Calculated properties

With r²SCAN+rVV10, we obtain for As$_{3}$P in No. 2 a formation energy of 0.03 eV per atom.
Calculations on Sn3Ge2Pb in I-4m2 with DFT (PBEsol) yield a formation energy of 0.11 eV per atom.
Calculations on Zn$_{2}$LaPtGa in No. 107 with AM05 (remark: doubtful: it includes the strain energy of another functional's geometry) yield a formation energy of -0.59 eV per atom.
Calculations on matlockite-type BiOBr with DFT (PBEsol) yield a formation energy of -1.28 eV per atom. When it is measured, the formation enthalpy is -297 kJ/mol.
With DFT (LDA), we obtain for Zr$_{2}$InN in No. 160 a formation energy of -1.34 eV per atom.
Calculations on NaCaAsO4 in I-4 with DFT (r2SCAN) yield a formation energy of -2.21 eV per atom.
With hybrid DFT (HSE06), we obtain for Ti$_{3}$InSi$_{2}$ in No. 123 (remark: doubtful: it includes the strain energy of another functional's geometry) a formation energy of -0.44 eV per atom.
With TPSS, we obtain for Zr$_{2}$N in No. 166 a formation energy of -1.26 eV per atom.